Computed values

At the r2SCAN-D4/SMD//B3LYP-D4 level, the oxidation of the Ge–Ge bond in the Ge model cluster GeH(GeH3)F-GeH3 by aqueous H2O2 (with 3 extra water molecules treated explicitly, 1 mol L⁻¹ etchant, oxidation via a multistep mechanism) (remark: this method missed its lab check) shows a Gibbs energy of the reactant complex relative to the separated reactants (25 °C) of 22.7 kJ/mol, a Gibbs energy of the intermediate relative to the separated reactants (adduct, 25 °C) of 56.4 kJ/mol, a Gibbs energy of the second transition state relative to the separated reactants (2 Ge-O bonds form, Ge-Ge breaks and O-O breaks, 25 °C) of 86.0 kJ/mol and a Gibbs energy of the product complex relative to the separated reactants (25 °C) of -346.8 kJ/mol.
At the harmonic transition-state theory on r2SCAN+rVV10//rev-vdW-DF2 level, the Langmuir–Hinshelwood step Ti(C2H5)(CH3)Cl2* + H* → Ti(CH3)Cl2* + C2H6* on the Al-terminated (110) face of γ-TiAl (remark: the same calculation in rev-vdW-DF2 missed its lab check on barriers; the energy of spin polarization is rev-vdW-DF2's; a much lower path may exist; the slab's lower magnetic state isn't used) shows a log10 of the backward rate constant in s⁻¹ (300 °C, per site at unit coverages) of 1.1.
At the r2SCAN+rVV10 level, wurtzite GaN with Mg on 8.33% of the cation sites and O on 8.33% of the anion sites (stress-free, single Ga44Mg4N44O4 special quasirandom structure, collective polarization reversal through the hexagonal-BN-like intermediate) (remark: this method missed its lab check; real films switch at far lower fields) shows an intrinsic coercive field from the path's steepest slope (forward) of 38.5 MV/cm and an intrinsic coercive field from the path's steepest slope (backward) of 38.2 MV/cm.
At the CCSD(T)//ωB97X-D3(BJ) level, the electron-induced heterolytic cleavage SnH2(SiH3) → SnH(SiH3)⁺ + H⁻ with isomerization of the cation in the gas phase (remark: not checked against measurements) shows a thermochemical threshold energy at 0 K of 8.81 eV.
According to HSE06 on r2SCAN geometries, an O atom (bonded to 1 Ga and 3 Zn at 1.91 to 2.10 Å) in gallium zinc oxide (amorphous, 2 Ga per 1 Zn) (sample 1, generated by quenching, no defect introduced) (remark: such values missed their lab check; a learned potential made the glass; the sign means little, as η is near 1) has a quadrupole coupling C_Q of ¹⁷O of -1.37 MHz.
At the r2SCAN with HSE06 band edges level, interstitial Na in α-quartz SiO2 (P3221) (remark: a lower state may be missing; a further charge may be stable) shows a highest stable charge of 1 e and a lowest stable charge of 0.00 e.
According to r2SCAN, an In atom (bonded to 6 O; 4.00 Å from the defect) at interstitial H (charge -1; as a hydroxyl; nearest metals In at 2.4 Å, In at 2.7 Å, In at 2.7 Å, In at 2.7 Å and In at 2.8 Å) in indium zinc oxide (amorphous, 5 In per 1 Zn) (remark: such values missed their lab check, which had only other elements; a learned potential made the glass; it may ionize in a larger cell; metals trap two of the electrons, and in HSE06 such forms are almost never as stable as charge +1) has a quadrupole coupling C_Q of ¹¹⁵In of -196 MHz and a field-gradient asymmetry η of 0.78.
At the transition-state theory on r2SCAN+rVV10 level, the reaction Hf(MeCp)2Me(OMe) → C14H19HfO* + H* (by C-H scission; Hf(MeCp)2Me(OMe) = methoxo(methyl)bis(methylcyclopentadienyl)hafnium) at a full inhibitor layer of butylphosphonic acid (bound by BuPO3H2 → PC4H10O3* + ½ H2; 5.4 per nm²) on clean W(110) (1.48 nm² slab cell, gas phase at 10 Pa) (remark: not checked against measurements; from a constrained structure, not a true saddle; the final products' energy is unknown; the inhibitors move aside, over an unknown barrier; with estimated vibrations) shows a log10 of the net rate per site in s⁻¹, ignoring competing reactions (150 °C) of -87.7, a log10 of the net rate per site in s⁻¹, ignoring competing reactions (250 °C) of -71.8 and a log10 of the net rate per site in s⁻¹, ignoring competing reactions (350 °C) of -60.9.
At the r2SCAN on r2SCAN+rVV10 geometries level, a surface Ti atom (bonded to F and 5 O; 1.8 Å below the surface's top heavy atom; one of 6 alike) of fluorinated rutile TiO2(110), with 5.2 terminal F and 5.2 bridging F per nm² (remark: one of several forms of this termination; the surface is metastable, as it has a lower form) shows a Bader charge of Ti (ground state) of 2.36 e and a Bader charge of Ti (with the core hole, counting its charge) of 2.17 e.
According to PBEsol on r2SCAN+rVV10 geometries, perovskite-phase BaSnO3 ((001) film at +3% biaxial strain, space group Fmmm, pseudocubic axes a ≤ b) (remark: not checked against measurements; its symmetry isn't settled) has a mean Born effective charge of O along a of -2.42 e, a mean Born effective charge of O along b of -2.43 e and a mean Born effective charge of O along c of -2.39 e.
According to transition-state theory on rev-vdW-DF2//r2SCAN+rVV10, the reaction O-H* + HfCl4 → O-HfCl3* + HCl at a full inhibitor layer of trimethoxy(propyl)silane (bound by Si(nPr)(OMe)3 + H* → SiC5H13O2* + CH4O; 1.6 per nm²), less one molecule per cell, on a-Ta2O5 (4.7 OH/nm²) (1.27 nm² slab cell, gas phase at 10 Pa) (remark: not checked against measurements; one patch of a glass that a learned potential made; the slab has a lower form; with estimated vibrations) has a log10 of the net rate per site in s⁻¹, ignoring competing reactions (150 °C) of 4.2, a log10 of the net rate per site in s⁻¹, ignoring competing reactions (250 °C) of 4.1 and a log10 of the net rate per site in s⁻¹, ignoring competing reactions (350 °C) of 4.1.
According to r2SCAN, the P42/mnm phase of SnO2 containing 1.7×10²¹ arsenic atoms per cm³ in place of 6.25% of its tin atoms (neutral dopants in a periodic supercell, undoped r2SCAN lattice parameters, without SOC) (remark: not checked against measurements; the mass is rough, as the band is strongly mixed) has a band velocity relative to the undoped band's (corrected for the array's band folding, at the Fermi surface) of 0.96.
At the r2SCAN level, a Ga vacancy in gallium mononitride (most stable geometry for each charge state) (remark: the spin is unsure; not checked against measurements) shows a relaxation volume (charge +1, Fermi level at the valence band top) of 5.9 Å³, a relaxation volume (charge +1, Fermi level at the conduction band bottom) of 11.6 Å³, a slope of the formation energy with tensile biaxial strain in the (001) plane (charge +1, Fermi level at the valence band top) of -131 meV/% and a slope of the formation energy with tensile strain under uniaxial stress along [100] (charge +1, Fermi level at the valence band top) of -44 meV/%.
At the HSE06 on r2SCAN geometries level, the (111) intrinsic stacking fault in aluminium antimonide (F-43m) (2% in-plane biaxial compression, periodic images 50 Å apart) (remark: not checked against measurements) shows a calculated band gap without the fault of 1.582 eV.
According to transition-state theory on rev-vdW-DF2//r2SCAN+rVV10 (no better than guessing on published processes), the initial uptake of tetrakis(dimethylamido)hafnium after the inhibitor butanethiol (100 Pa; a full layer wherever it stays) on bare Cu(110) versus amorphous HfO2 with 6.7 OH per nm² (precursor at 10 Pa) (remark: this method missed its lab check on sticking probabilities; first steps on ideal surfaces, not a film's selectivity; one patch of a glass that a learned potential made; the limits are for a further step that takes 1 s or no time; this approach missed its lab check on selectivity; uptake on Cu(110) is rough; uptake on HfO2 may be too low) has a lower limit of log10 of the uptake rate on Cu(110) over that on HfO2 (150 °C) of -47.8, a lower limit of log10 of the uptake rate on Cu(110) over that on HfO2 (250 °C) of -40.2, a upper limit of log10 of the uptake rate on Cu(110) over that on HfO2 (150 °C) of -25.2 and a upper limit of log10 of the uptake rate on Cu(110) over that on HfO2 (250 °C) of -20.0.
According to r2SCAN, Mg/Si co-substituted GaN in the layered hexagonal phase, kept flat, with cation-site fractions of 4.17% and 4.17%, respectively (cell and ions relaxed to zero stress, single Ga44Mg2Si2N48 SQS cell) (remark: not checked against measurements) has an energy relative to the wurtzite phase of 481.7 meV per formula unit.
According to r2SCAN, an O atom (bonded to 3 In; to 3 In and 1 Zn without the defect; 3.31 Å from the defect) at interstitial H (charge -1; as a hydroxyl; nearest metals Zn at 2.5 Å, In at 2.7 Å, Zn at 2.7 Å, In at 3.0 Å and Ga at 3.1 Å) in amorphous In-Ga-Zn-O (In:Ga:Zn = 2:2:1) (remark: not checked against measurements; a learned potential made the glass; metals trap two of the electrons, and in HSE06 such forms are almost never as stable as charge +1; without the cell's charged background, about 0.2 eV higher per unit of positive charge; with the core hole its sign may differ) has an initial-state O 1s binding-energy shift (relative to its element's mean in the defect-free film) of -0.41 eV and an initial-state O 1s binding-energy shift (relative to the same atom without the defect) of 0.16 eV.
According to rev-vdW-DF2//r2SCAN+rVV10, the reaction O(surface) + 2 HF(g) → 2 F(surface) + H2O(g) on rearranged form of amorphous HfO2 with F, after replacing 0.8 O per nm² by 2 F each (1.20 nm² cell) (remark: not checked against measurements; one patch of a glass that a learned potential made) has a mean reaction energy (from zero up to this coverage) of -1.29 eV.
At the scalar-relativistic r2SCAN level, an isolated pair of neutral Fe and Cd atoms (lowest electronic state found) shows an energy of the next electron configuration found above the lowest (0.3 Å apart) of 0.13 eV, an energy of the next electron configuration found above the lowest (0.45 Å apart) of 0.55 eV, an energy of the next electron configuration found above the lowest (0.5 Å apart) of 0.32 eV, an energy of the next electron configuration found above the lowest (0.6 Å apart) of 0.07 eV, an energy of the next electron configuration found above the lowest (0.7 Å apart) of 0.29 eV and an energy of the next electron configuration found above the lowest (0.8 Å apart) of 0.35 eV.
At the RPBE//rev-vdW-DF2 level, C2H5* decomposition to CH3CH* + H* over Mo/N-terminated β-Mo2N(001) (remark: not checked against measurements) shows a reaction energy (each species adsorbed separately) of 0.16 eV.
According to DD-PBE0 on HSE06 geometries, interstitial Ru in diamond cubic Si (Fd-3m) (charge +1, spin 1/2, about D2d symmetry, nucleus: Si with 4 Si at 2.36 Å, 6.11 Å from the atom with the most spin, mean of 8 alike) (remark: the isotropic part lacks core polarization) has an isotropic ²⁹Si hyperfine coupling a of -1.44 MHz and an axial ²⁹Si hyperfine coupling b (A∥ = a + 2b) of -0.74 MHz.
At the rev-vdW-DF2//r2SCAN+rVV10 level, the etch step *IrO + *O → IrO2(g) (the Ir is an adatom, and takes O from the terrace) on Ir(111) with 1.0 O/nm² on the terrace (cell area 1.02 nm²) (remark: not checked against measurements; a higher saddle may lie on the way; the open-shell product is less sure) shows an overall barrier (largest rise from any state to a later one, desorption included) of 4.18 eV.
At the HISS level, near-interfacial H_i defect in an a-SiO2/a-InGaZnO4 stack (on the a-SiO2 side, 4.1 Å from interface 2, bonds: 1 O at charge +1, 1 Si at charge -1, Fermi level at the valence band maximum of a-InGaZnO4, chemical potential from H2 molecules) (remark: one site in one model; not checked against measurements) shows a formation energy (charge +1) of -2.96 eV and a formation energy (charge 0) of 2.29 eV.
According to r2SCAN, a Zn atom (bonded to 4 O at 1.95 to 2.12 Å) in amorphous In-Ga-Zn-O (In:Ga:Zn = 1:1:2) (sample 4, generated by quenching, no defect introduced) (remark: such values missed their lab check; a learned potential made the glass) has a quadrupole coupling C_Q of ⁶⁷Zn of 19.1 MHz and a field-gradient asymmetry η of 0.20.
At the PBE0-D3(BJ)/SMD//B3LYP-D4 with 12 explicit outer waters level, the aqueous-phase conversion of [WO2(C2O4)(OH)(H2O)]⁻ to [WO2(C2O4)(OH)2]²⁻ with release of H⁺ (ligand, in any protonation state: oxalate) (remark: the same calculation in ωB97M-V/SMD missed its lab check; the method's mean absolute error on like measurements is 2.2 log units; a structure keeps a stray imaginary mode) shows a pKa at 25 °C of 2.8.
At the RPBE on rescaled r2SCAN geometries level, a freestanding 0.67 nm thick membrane with (010) surface orientation, made of nickel monosilicide (Pnma) (slab of 4 atomic layers, ordered F adlayer (3.5 atoms/nm²) on the top surface, 300 K, transport along [100]) (remark: not checked against measurements) shows a ballistic conductance per width of 4.63 G₀/nm, a ballistic conductance per cross-sectional area of 0.529 ×10¹⁵ S/m², a ratio to the bulk's ballistic conductance per area of 0.830, a ratio to the bulk's conductivity (at the same constant relaxation time) of 0.487 and a ratio to the clean film's ballistic conductance (along the same crystal direction) of 0.811.
At the r2SCAN+rVV10//rev-vdW-DF2 level, CH3 adsorbed on Si-terminated C54-TiSi2(111) (remark: the same calculation in rev-vdW-DF2 missed its lab check on binding energies) shows a harmonic free energy of adsorption at 10 Pa (200 °C) of -0.83 eV, a harmonic free energy of adsorption at 10 Pa (300 °C) of -0.59 eV and a harmonic free energy of adsorption at 10 Pa (400 °C) of -0.35 eV.
At the HSE06 level, an Al vacancy in theta-aluminum(III) oxide (charge +1, spin 1, on the Al site with 4 O at a mean 1.77 Å, about C1 symmetry, nucleus: O with 4 Al at 1.81 to 2.03 Å, 2.65 Å from the atom with the most spin) (remark: the state is in doubt) shows a net p spin on the atom (in its PAW sphere) of 0.024 electrons.
At the r2SCAN+rVV10 with HSE06 band edges level, a Na interstitial in indium monophosphide (chemical potentials referenced to the elemental phases) (remark: a lower state may be missing; not checked against measurements) shows a formation energy with Fermi level in mid gap of -0.09 eV and a most stable charge with Fermi level in mid gap of 1 e.
At the rev-vdW-DF2 level, Ru(10-11) with adsorbed CH3CH2CH2CH3 shows a zero-point energy change on adsorption of -0.03 eV, a net Bader charge on the adsorbate of 0.02 e, a work function change on adsorption (one adsorbate per 0.93 nm²) of -0.82 eV and a highest harmonic wavenumber of the adsorbate of 3014 cm-1.
At the LAK on r2SCAN geometries level, an O atom (bonded to 2 Ga and 1 Zn; 3.66 Å from the defect) at an O vacancy holding two H (charge 0; as two H on metals; the missing O was bonded to 2 In and 1 Ga; nearest metals Ga at 1.8 Å, In at 2.3 Å, In at 2.4 Å, Ga at 3.2 Å and Ga at 3.4 Å) in a-InGaZnO4 at a low density of 5.24 g/cm³ (remark: such values missed their lab check; a learned potential made the glass) shows a quadrupole coupling C_Q of ¹⁷O of 4.90 MHz.
At the r2SCAN+rVV10//rev-vdW-DF2 level, C2H5 adsorbed on Si-terminated ZrSi2(021) (axes c < a < b) (remark: the same calculation in rev-vdW-DF2 missed its lab check) shows a formation energy (against CH4(g) and H2(g)) of 0.29 eV.